DFT results

compound & space group & method & result \\
\hline
LaGeNO2 & Pmma & MACE-MPA-0 (machine-learned potential) & GH 105.9 GPa; Young's modulus (Voigt–Reuss–Hill average) 261.6 GPa; VRH Poisson's ratio 0.235; longitudinal acoustic velocity (polycrystalline average) 6.541 km s⁻¹; speed of sound (shear waves, polycrystal) 3.849 km s⁻¹; Debye temperature from elastic constants 555.3 K \\
Y4GaAlN6 & C2/m & PET-OMat-S (machine-learned potential) & GH 55.31 GPa; Young's modulus (Voigt–Reuss–Hill average) 148.6 GPa; VRH Poisson's ratio 0.344; longitudinal acoustic velocity (polycrystalline average) 6.396 km s⁻¹; speed of sound (shear waves, polycrystal) 3.122 km s⁻¹; Debye temperature from elastic constants 443.1 K \\
Mg3Pt2Ga4 & C2/m & PET-OMat-S (machine-learned potential) & GH 29.24 GPa; Young's modulus (Voigt–Reuss–Hill average) 78.53 GPa; VRH Poisson's ratio 0.343; longitudinal acoustic velocity (polycrystalline average) 3.934 km s⁻¹; speed of sound (shear waves, polycrystal) 1.923 km s⁻¹; Debye temperature from elastic constants 248.6 K \\
Sr₂NiReO₆ & Fm-3m, #225 & PET-OMat-S (machine-learned potential) & GH 58.80 GPa; Young's modulus (Voigt–Reuss–Hill average) 154.4 GPa; elastic stiffness coefficient c11 204.7 GPa; elastic stiffness coefficient c12 103.7 GPa; elastic stiffness coefficient c44 65.09 GPa; VRH Poisson's ratio 0.313 \\
ordered Si₀.₅Sn₀.₅ & P6₃mc, #186 & DFT (LDA) & GH 43.44 GPa; Young's modulus (Voigt–Reuss–Hill average) 106.9 GPa; elastic stiffness coefficient c11 131.1 GPa; elastic stiffness coefficient c12 39.16 GPa; elastic stiffness coefficient c13 26.33 GPa; elastic stiffness coefficient c33 150.2 GPa \\
Ag₂HgSnSe₂Te₂ & C2, #5 & DFT-PBEsol & GH 13.10 GPa; Young's modulus (Voigt–Reuss–Hill average) 35.89 GPa; VRH Poisson's ratio 0.370; longitudinal acoustic velocity (polycrystalline average) 3.108 km s⁻¹; speed of sound (shear waves, polycrystal) 1.413 km s⁻¹; Debye temperature from elastic constants 152.6 K \\
Rb₆O₂ClBr & Cmmm, #65 & DFT-r2SCAN & GH 8.73 GPa; Young's modulus (Voigt–Reuss–Hill average) 22.71 GPa; VRH Poisson's ratio 0.300; longitudinal acoustic velocity (polycrystalline average) 2.987 km s⁻¹; speed of sound (shear waves, polycrystal) 1.596 km s⁻¹ \\
LaSrO₂Br & I4mm, #107 & DFT-PBEsol & GH 11.39 GPa; Young's modulus (Voigt–Reuss–Hill average) 31.06 GPa; elastic stiffness coefficient c11 101.3 GPa; elastic stiffness coefficient c12 28.32 GPa; elastic stiffness coefficient c13 15.34 GPa \\